| compound | symmetry | theory | calculated bandgap energy [eV] |
|---|---|---|---|
| ordered SnTe₀.₂S₀.₈ | No. 36 | r2SCAN | 0.44 |